1. SnSi5Ge6 (Cm), neutral silicon-site vacancy (site 4 of 5), 36-atom cell: GGA-PBEsol mean outward shift of the defect site's first shell of neighbours -0.221 Å, largest shift of a host atom 0.323 Å
2. Cu2ZnSiSe4 (I-4), neutral Zn-on-Si antisite, 32-atom cell: GGA-PBEsol mean outward shift of the defect site's first shell of neighbours 0.090 Å, largest shift of a host atom 0.112 Å
3. Ga2CuAgSe4 (I-4), neutral silver-site vacancy, 32-atom cell: GGA-PBEsol mean outward shift of the defect site's first shell of neighbours -0.222 Å, largest shift of a host atom 0.230 Å
4. GeSi2C2Sn (P3m1), neutral C vacancy (next to 4 Si), 24-atom cell: r²SCAN mean outward shift of the defect site's first shell of neighbours -0.251 Å, largest shift of a host atom 1.334 Å
5. ZnGaInO4 (R3m), neutral indium-on-gallium antisite defect, 28-atom cell: GGA-PBEsol mean outward shift of the defect site's first shell of neighbours 0.128 Å, largest shift of a host atom 0.162 Å
6. rock-salt ScN (Fm-3m), neutral N vacancy, 54-atom cell: GGA-PBE mean outward shift of the defect site's first shell of neighbours 0.084 Å, largest shift of a host atom 0.084 Å
7. Pd2Si (Pnma), neutral palladium-site vacancy (4-fold site), 24-atom cell: r²SCAN mean outward shift of the defect site's first shell of neighbours -0.076 Å, largest shift of a host atom 0.255 Å
8. ZnSiO3 (C2/m), neutral O vacancy (2-fold site), 30-atom cell: GGA-PBE mean outward shift of the defect site's first shell of neighbours -0.073 Å, largest shift of a host atom 0.080 Å
9. Sr3P4 (P1), neutral phosphorus-site vacancy (7-fold site), 28-atom cell: r²SCAN mean outward shift of the defect site's first shell of neighbours -0.084 Å, largest shift of a host atom 0.233 Å
10. ordered W0.5Mo0.5Se1.5Te0.5 (P3m1), neutral tungsten-site vacancy, 24-atom cell: r²SCAN+D3(BJ) mean outward shift of the defect site's first shell of neighbours 0.002 Å, largest shift of a host atom 0.071 Å
11. zinc blende AlN, neutral nitrogen-site vacancy, 32-atom cell: r²SCAN mean outward shift of the defect site's first shell of neighbours 0.006 Å, largest shift of a host atom 0.011 Å
12. SnSi3C4 (P3m1), neutral C vacancy (site 2 of 4), 32-atom cell: GGA-PBEsol mean outward shift of the defect site's first shell of neighbours -0.060 Å, largest shift of a host atom 0.121 Å
13. InGaAs2 (P1), neutral In-on-Ga antisite (site 1 of 3), 24-atom cell: GGA-PBEsol mean outward shift of the defect site's first shell of neighbours 0.111 Å, largest shift of a host atom 0.124 Å
14. ordered W0.8Mo0.2N (P-6m2), neutral molybdenum-site vacancy, 40-atom cell: GGA-PBE mean outward shift of the defect site's first shell of neighbours -0.001 Å, largest shift of a host atom 0.130 Å
15. γ-MoC, neutral molybdenum-site vacancy, 36-atom cell: GGA-PBE mean outward shift of the defect site's first shell of neighbours 0.108 Å, largest shift of a host atom 0.130 Å
16. MgSnSTe (R3m), neutral tellurium-site vacancy, 28-atom cell: r²SCAN+rVV10 mean outward shift of the defect site's first shell of neighbours -0.076 Å, largest shift of a host atom 0.391 Å
17. Zn6SSe5 (P3m1), neutral selenium-site vacancy (site 2 of 5), 36-atom cell: GGA-PBEsol mean outward shift of the defect site's first shell of neighbours -0.419 Å, largest shift of a host atom 0.642 Å
18. TiPBr (P3m1), neutral titanium-on-phosphorus antisite defect, 27-atom cell: PBE+D3(BJ) mean outward shift of the defect site's first shell of neighbours 0.181 Å, largest shift of a host atom 0.218 Å
19. ordered Ge0.5Si2Sn0.5C2 (P3m1), neutral silicon-site vacancy (site 3 of 4), 30-atom cell: r²SCAN mean outward shift of the defect site's first shell of neighbours 0.420 Å, largest shift of a host atom 0.509 Å
20. Co2FeLi3O6 (C2/m), neutral oxygen-site vacancy (next to 2 Co, 1 Fe and 3 Li), 36-atom cell: GGA-PBEsol mean outward shift of the defect site's first shell of neighbours 0.022 Å, largest shift of a host atom 0.126 Å
21. Al2Ga4InSb7 (Cm), neutral gallium-on-aluminum antisite defect (site 1 of 2), 42-atom cell: GGA-PBEsol mean outward shift of the defect site's first shell of neighbours -0.016 Å, largest shift of a host atom 0.016 Å
22. TaHfC2 (R-3m), neutral tantalum-on-hafnium antisite defect, 28-atom cell: DFT-LDA mean outward shift of the defect site's first shell of neighbours -0.029 Å, largest shift of a host atom 0.030 Å
23. HfTaNbC3 (P3m1), neutral C vacancy (next to 3 Hf and 3 Ta), 24-atom cell: r²SCAN mean outward shift of the defect site's first shell of neighbours 0.060 Å, largest shift of a host atom 0.077 Å
24. ordered Ga0.6Al0.4As0.8Sb0.2 (R3m), neutral antimony-on-arsenic antisite defect (site 4 of 4), 30-atom cell: GGA-PBEsol mean outward shift of the defect site's first shell of neighbours 0.144 Å, largest shift of a host atom 0.152 Å
25. ordered Ga0.6Al0.4As0.4Sb0.6 (Cm), neutral antimony-on-aluminum antisite defect (next to 4 Sb), 30-atom cell: r²SCAN mean outward shift of the defect site's first shell of neighbours 0.249 Å, largest shift of a host atom 0.376 Å
26. Sn2Si3Ge5 (I-4m2), neutral Sn vacancy, 30-atom cell: GGA-PBEsol mean outward shift of the defect site's first shell of neighbours -0.446 Å, largest shift of a host atom 0.486 Å
27. Al4CuPt (R-3m), neutral aluminum-site vacancy (10-fold site), 24-atom cell: r²SCAN mean outward shift of the defect site's first shell of neighbours 0.013 Å, largest shift of a host atom 0.125 Å
28. NiK2F4 (Fmmm), neutral fluorine-site vacancy (next to 1 Ni), 28-atom cell: GGA-PBEsol mean outward shift of the defect site's first shell of neighbours -0.117 Å, largest shift of a host atom 0.296 Å
29. fluorite-type CuAl2, neutral aluminum-on-copper antisite defect, 24-atom cell: r²SCAN mean outward shift of the defect site's first shell of neighbours 0.129 Å, largest shift of a host atom 0.129 Å
30. In2PSb (P3m1), neutral In-on-Sb antisite (site 2 of 2), 32-atom cell: r²SCAN mean outward shift of the defect site's first shell of neighbours -0.031 Å, largest shift of a host atom 0.121 Å
31. FeSi-type OsSi (P213), neutral Si vacancy, 32-atom cell: GGA-PBE mean outward shift of the defect site's first shell of neighbours -0.017 Å, largest shift of a host atom 0.120 Å
32. ordered KI0.75Cl0.25 (Pm-3m), neutral potassium-site vacancy (next to 2 Cl and 4 I), 32-atom cell: GGA-PBE mean outward shift of the defect site's first shell of neighbours 0.117 Å, largest shift of a host atom 0.396 Å